First-principles data

| Formula | Symmetry | Method | net magnetization [Bohr magnetons per atom] |
|---|---|---|---|
| CdMgP4Sn2 | I-4 | DFT (r2SCAN) | 0.0 |
| RuIr3GaGe3 | R3 | r²SCAN+rVV10 | 0.0 |
| Be3Se4Zn | Pmn21 | r²SCAN+rVV10 | 0.0 |
| ordered InAs0.5P0.5 | Cmmm | r²SCAN+rVV10 | 0.0 |